| Formula | Space group | System | Method | Remark | Result |
|---|---|---|---|---|---|
| berlinite (AlPO4) | P3121 | -1.5% uniaxial strain along [11-20] | CHGNet 0.3.0 (machine-learned potential) | - | E(ε) − E(0) 0.397 meV atom⁻¹; uniaxial stress (tension positive) -0.662 GPa |
| Ge$_{2}$SiN$_{4}$ | I$\bar{4}$2d, #122 | -1.5% isotropic strain within the (100) plane | LDA | - | E(ε) − E(0) 4.416 meV atom⁻¹; ⟨σ$_{∥}$⟩ (tension positive) -4.497 GPa |
| Sb$_{2}$Te$_{3}$ | - | nanosheet, biaxial in-plane strain ε = +1% | LDA | - | E(ε) − E(0) 1.462 meV atom⁻¹; mean normal membrane stress (tension positive) 0.788 N/m |
| Ti3Co3Ge2Si | P-6 | +1% biaxial strain in the (0001) plane | PET-MAD-S 1.6 (machine-learned potential) | - | E(ε) − E(0) 1.831 meV atom⁻¹; ⟨σ$_{∥}$⟩ (tension positive) 2.232 GPa |
| hcp Al | P63/mmc | -2.4% biaxial strain in the (0001) plane | MEAM (force field) | - | E(ε) − E(0) 9.925 meV atom⁻¹; ⟨σ$_{∥}$⟩ (tension positive) -4.213 GPa |
| ScGaAlInO6 | R3 | -1.5% uniaxial strain along [0001] | LDA | - | E(ε) − E(0) 1.696 meV atom⁻¹; uniaxial stress (tension positive) -3.568 GPa |
| HfMoN2 | P-3m1 | +3% biaxial strain in the (0001) plane, other dimensions held | PET-OMat-S (machine-learned potential) | - | E(ε) − E(0) 30.06 meV atom⁻¹; ⟨σ$_{∥}$⟩ (tension positive) 13.68 GPa |
| willemite-II Si3N4 | I-43d | +2.4% biaxial strain in the (111) plane | GFN1-xTB (tight binding) | - | E(ε) − E(0) 15.80 meV atom⁻¹; ⟨σ$_{∥}$⟩ (tension positive) 9.878 GPa |
| GaInPSb | Pmm2, #25 | -1% isotropic strain within the (001) plane | r2SCAN | - | E(ε) − E(0) 1.657 meV atom⁻¹; ⟨σ$_{∥}$⟩ (tension positive) -0.944 GPa |
| HfSSe | P3m1, #156 | shear strain of +3% between the [1$\bar{1}$00] and [11$\bar{2}$0] directions | LDA | - | E(ε) − E(0) 3.529 meV atom⁻¹; shearing stress 1.716 GPa |
| Nb2AsP | Imm2 | +1.5% shear strain between [010] and [100] | PET-OMat-S (machine-learned potential) | - | E(ε) − E(0) 2.029 meV atom⁻¹; shearing stress 2.492 GPa |
| CoFe$_{2}$Mn | C2/m, #12 | uniaxial ε_[100] = -3.6%, ε$_{⊥}$ = 0 | SevenNet-0 (machine-learned potential) | doubtful: it relaxed to a cell whose proportions differ from the given one's by over 8% | E(ε) − E(0) 15.30 meV atom⁻¹; uniaxial stress (tension positive) -12.65 GPa |